First-principles data

Sn₃As₃P (I2₁3, #199) (temperature: 900, bands: hse06, carriers: holes, doping: 19) was studied in perturbation theory (r²SCAN), where its electronic relative permittivity εel provided to AMSET equals 14.6.
RhOsHf₂ (Fm3̄m, #225) was studied in r²SCAN, with independent particles, where its 193 nm k value of the film equals 2.38, its film RI at 193 nm equals 2.06 and its thickness giving an optical density (OD) of 3 at a wavelength of 193 nm equals 44 nm.
Au2In3 (P-3m1) was studied in r2SCAN, where its K0 equals 63 GPa.
Ti₃CN₂ (P3̄m1, #164) was studied in r2SCAN, where its density equals 5.24 g/cc, its energy above the lowest-energy combination of other phases equals 11 meV atom⁻¹, its E_coh equals 6.85 eV per atom and its N(EF) equals 0.36 per eV per atom.